DFT results

Task: estimate the ωB97M-V without VV10//ωB97X-D3(BJ) result for gaseous PtCp(OH) (name: (cyclopentadienyl)(hydroxo)platinum).
Answer: electric dipole moment 3.49 D